Al6P4AsSb (Pm) by HSE06 => calculated width of the largest electronic gap close to EF 1.242 eV, calculated energy of the lowest unoccupied state relative to the highest occupied state 1.242 eV
CaH4O2Br2 (C2/m) by PBEsol => average volume per atom 18.5 Å^3/atom
MnCdAl4O8 (F-43m) by HSE06 => K0 199 GPa
1T-platinum disulphide (P-3m1), platinum-site scandium (Sc_Pt), 1-in-9 replacement by SevenNet-l3i5 (machine-learned potential) (remark: doubtful: it includes the strain energy of another functional's geometry) => energy of substitution -2.81 eV
La2Cu2O5 (Pbam), (100) surface, 8.1 Å thick by r2SCAN+SOC => average DOS within approximately ±0.2 eV of the Fermi level 0.406 states/eV per atom
TaPtSe3Te (Cm), tantalum-site niobium (Nb_Ta), doped with 16.7% niobium by HISS => average DOS within approximately ±0.4 eV of the Fermi level 0.388 states/eV per atom
HfGe (Cmcm), (100) surface, 9.3 Å thick by MACE-MPA-0 (machine-learned potential) => surface energy γ 1.89 J m-2
BaFeO6I (P312), (11-20) surface, 7.9 Å film by PBEsol (remark: not the ground state) => surface energy γ 0.42 J m-2